Calculated properties

formula	symmetry	theory	⟨d⟩ from the Sn site to its 12 NNs [angstrom]
BaSnTi2O6	Cm	r2SCAN meta-GGA	2.840